{"formula": "an O vacancy in a stack of amorphous Al2O3 between TaN(001) electrodes with 4.8 more O per nm²", "case": "2.0 Å from the electrode's outer plane at interface 1, at a site bonded to 2 Al + 1 Ta, 8.0×10¹³ per cm²", "xc": "HSE06", "remark": "one site in one model; includes another atom's leaving its site; includes a wider rearrangement of the stack; not checked against measurements", "formation energy with E_F at the electrode Fermi level, relative to O₂ molecules [eV]": 4.93, "energy change on transferring O from this site to an interstitial site within the gate metal (negative if favorable) [eV]": 4.45, "O transfer energy from this site to the nearer interface (negative = favourable) [eV]": 2.56}
{"formula": "ZrO₂ (Pca2₁) doped with Ce at 6.25% of the cation sublattice", "case": "(111) film, -1% biaxial strain, Zr₃₀Ce₂O₆₄ SQS cell, single domain, axis 1 = long axis, axis 3 ∥ P (fluorite reference)", "xc": "r²SCAN", "remark": "not checked against measurements", "e33 [C m⁻²]": -1.69, "e31 [C m⁻²]": -1.62, "e32 [C m⁻²]": -1.90, "e15 [C m⁻²]": -0.20, "e24 [C m⁻²]": 0.76}
{"formula": "tetragonal zirconia", "case": "Li substituting for Zr (Li(Zr)), Δμ_i = 0 for all elements, relative to the elemental phases", "xc": "rev-vdW-DF2 with HSE06 band edges", "remark": "not checked against measurements", "formation energy with the Fermi level at midgap [eV]": 6.08, "favoured charge state with the Fermi energy at the middle of the band gap [e]": -3}
{"formula": "amorphous SiO₂ with 4.1 OH/nm²", "case": "reaction O-H* + RuO4 → O-RuO3(OH)* at a full inhibitor layer of butylphosphonic acid (bound by BuPO3H2 + OH* → PC4H10O3* + H2O; 3.4 per nm²), less one molecule per cell,, 1.45 nm² slab cell, gas phase at 10 Pa", "xc": "transition-state theory on rev-vdW-DF2//r2SCAN+rVV10", "remark": "not checked against measurements; an unconfirmed saddle; one patch of a glass that a learned potential made; the slab has a lower form; with estimated vibrations", "lg(k/s⁻¹) for the reaction starting from the adsorbed state, 250 °C": -0.8}